DFT results

Within r2SCAN+U, KFe4Pa3O12 (Amm2, #38) (element: O) is found to have a field gradient Vzz at O of -3.81 10²¹ V/m², an asymmetry η of the gradient at O of 0.12, a quadrupole coupling of ¹⁷O of 2.36 MHz and a frequency of ¹⁷O's highest NQR line of 0.7 MHz.